Calculated properties

* amorphous Si74K20Zr6 oxide: r2SCAN with HSE06's shift (remark: a learned potential made the glass) calculated Tauc gap 5.73 eV, refractive index at 633 nm 1.509
* a-Si$_{22.2}$Al$_{14.8}$O$_{56.1}$N$_{6.9}$: r2SCAN with HSE06's shift (remark: a learned potential made the glass) calculated Tauc gap 5.94 eV, refractive index at 633 nm 1.590
* a-Al$_{20.2}$Si$_{20.2}$O$_{36.9}$N$_{22.6}$: r2SCAN with HSE06's shift (remark: a learned potential made the glass) calculated Tauc gap 5.01 eV, refractive index at 633 nm 1.776
* Si0.72B0.28O0.726N0.756 glass: r2SCAN with HSE06's shift (remark: a learned potential made the glass) calculated Tauc gap 4.94 eV, refractive index at 633 nm 1.771